Computed values

HfRh<sub>3</sub>/3C-SiC (110) Schottky contact by r2SCAN with HSE06 band edges (remark: this method failed its lab check) → φ<sub>Bn</sub> 0.82 eV, φ<sub>Bp</sub> 1.40 eV
C2/m CuAl(001) on Pm-3m HfRu(111) by r2SCAN+rVV10 → interfacial work of separation 4.50 J/m^2, shortest nearest-neighbor distance across the interface 2.46 Å, contact potential -0.28 eV
1L MoS<sub>2</sub> supported on RuO<sub>2</sub> (110) by r2SCAN+rVV10 → unrelaxed interfacial cleavage energy 0.440 J/m^2, interlayer distance 2.345 Å, WF of the contact 5.511 eV, VL shift on addition of the two-dimensional layer -0.124 eV
P63/m Sr3GaN3(0001) on Fd-3m C(111) by r2SCAN+rVV10 → shortest nearest-neighbor distance across the interface 1.50 Å
TaCr<sub>2</sub>/SiGe (100) Schottky contact by r2SCAN with HSE06 band edges (remark: this method failed its lab check) → φ<sub>Bn</sub> 0.62 eV, φ<sub>Bp</sub> 0.42 eV
AuZn on β-Ga2O3(-201) by r2SCAN meta-GGA → interfacial energy γ 0.89 J/m^2
fcc Pd (111)/trigonal Ta<sub>2</sub>C (01-11) interface by r2SCAN+rVV10 → interfacial work of separation 4.35 J/m^2, shortest nearest-neighbor distance across the interface 2.27 Å, contact potential 0.76 eV
ReSi3 on amorphous ZrO2 by r2SCAN meta-GGA (remark: a learned potential made the glass) → vacuum work function of the separated metal slab 4.727 eV, work of separation with slabs frozen at the interface geometry 2.072 J/m^2
rhombohedral ZnSnF<sub>6</sub> (01-12)/cubic TlBr (110) interface by r2SCAN+rVV10 → interfacial work of separation 0.37 J/m^2, shortest nearest-neighbor distance across the interface 2.43 Å, dipole-induced potential shift at the interface 0.91 eV
Sc (0001) coating on CaMoO<sub>4</sub> (001) by r2SCAN+rVV10 with HSE06 band edges (remark: the interface didn't stay intact) → φ<sub>Bn</sub> 0.51 eV
P63/mmc Zn(0001) on I-42m Cu2ZnSiTe4(110) by r2SCAN+rVV10 (remark: this method failed a lab check: work of separation) → interfacial work of separation 0.61 J/m^2
Al<sub>0.6</sub>P<sub>0.4</sub>O<sub>1.38</sub>N<sub>0.35</sub>/GaN insulator-semiconductor interface by r2SCAN with hybrid band edges (remark: a learned potential made the glass; this method failed a lab check: barrier for electrons) → electron injection barrier 3.406 eV
La<sub>0.6</sub>Hf<sub>0.4</sub>O<sub>1.7</sub>/GaN insulator-semiconductor interface by r2SCAN meta-GGA (remark: a learned potential made the glass) → volumetric mass density of the gate dielectric 7.207 g/cm^3, relative permittivity of the insulating film at optical frequencies 4.134
β′-NbRu (101)/cubic SrS (100) interface by r2SCAN+rVV10 → shortest nearest-neighbor distance across the interface 2.62 Å, dipole-induced potential shift at the interface 2.52 eV
GaSb/In<sub>0.875</sub>Al<sub>0.125</sub>As<sub>0.5</sub>Sb<sub>0.5</sub> interface, coherently strained to (001)-oriented GaSb by HSE06 with spin–orbit coupling → conduction band lineup (In<sub>0.875</sub>Al<sub>0.125</sub>As<sub>0.5</sub>Sb<sub>0.5</sub> measured from GaSb) -0.464 eV, valence band lineup (GaSb measured from In<sub>0.875</sub>Al<sub>0.125</sub>As<sub>0.5</sub>Sb<sub>0.5</sub>) 0.187 eV, computed E<sub>g</sub>(GaSb) 0.589 eV, computed E<sub>g</sub>(In<sub>0.875</sub>Al<sub>0.125</sub>As<sub>0.5</sub>Sb<sub>0.5</sub>) 0.312 eV
La0.5Bi0.5Ga0.75In0.25O3/KTaO3 on La0.5Bi0.5Ga0.75In0.25O3(001) by a dielectric-dependent hybrid with spin–orbit coupling → valence band lineup (La<sub>0.5</sub>Bi<sub>0.5</sub>Ga<sub>0.75</sub>In<sub>0.25</sub>O<sub>3</sub> measured from KTaO<sub>3</sub>) 0.794 eV, computed E<sub>g</sub>(La<sub>0.5</sub>Bi<sub>0.5</sub>Ga<sub>0.75</sub>In<sub>0.25</sub>O<sub>3</sub>) 3.996 eV, computed E<sub>g</sub>(KTaO<sub>3</sub>) 3.820 eV
In<sub>x</sub>Ga<sub>1−x</sub>As (x = 0.375)/In<sub>x</sub>Al<sub>1−x</sub>As (x = 0.375) interface, coherently strained to (001)-oriented InP by HSE06 with spin–orbit coupling → conduction band lineup (In<sub>0.375</sub>Al<sub>0.625</sub>As measured from In<sub>0.375</sub>Ga<sub>0.625</sub>As) 0.675 eV, valence band lineup (In<sub>0.375</sub>Ga<sub>0.625</sub>As measured from In<sub>0.375</sub>Al<sub>0.625</sub>As) 0.335 eV, computed E<sub>g</sub>(In<sub>0.375</sub>Ga<sub>0.625</sub>As) 0.602 eV, computed E<sub>g</sub>(In<sub>0.375</sub>Al<sub>0.625</sub>As) 1.611 eV
GdSi/In<sub>2</sub>AsP (110) Schottky contact by r2SCAN meta-GGA → interfacial energy γ -0.19 J/m^2
V<sub>3</sub>Nb on a ZrO<sub>2</sub> substrate by r2SCAN with HSE06 band edges (remark: a learned potential made the glass; doubtful) → φ<sub>Bp</sub> 4.124 eV
largely disordered CaMg on a HfO<sub>2</sub> substrate, with 4.5 interfacial O atoms per nm² by r2SCAN with HSE06 band edges (remark: a learned potential made the glass; doubtful) → φ<sub>Bp</sub> 4.658 eV
Nb<sub>0.6</sub>Hf<sub>0.4</sub>O<sub>1.4</sub>N<sub>0.6</sub>/GaN insulator-semiconductor interface by r2SCAN with hybrid band edges (remark: a learned potential made the glass) → hole injection barrier -0.071 eV
cubic HfN (100) contact on orthorhombic CaCl<sub>2</sub> (100) by r2SCAN+rVV10 with HSE06 band edges (remark: this method failed a lab check: a barrier's change between two metals on one substrate) → φ<sub>Bn</sub> 1.88 eV, φ<sub>Bp</sub> 5.17 eV
Pd (111) coating on Sr-ended SrVO<sub>3</sub> (001) by r2SCAN+rVV10 → interfacial work of separation 1.50 J/m^2, min(W<sub>sep</sub>, 2γ_metal) 1.50 J/m^2, wetting angle θ 102 deg, interfacial distance 2.90 Å
interfacial antimony impurity on germanium lattice sites, TiGe<sub>2</sub>(010) on Ge(001), 1.24×10¹⁴ atoms/cm² by HSE06 hybrid DFT (remark: an idealized interface; the same calculation in r2SCAN failed its lab check) → n-type SBH modulation by the interfacial dopant, relative to the undoped contact -0.07 eV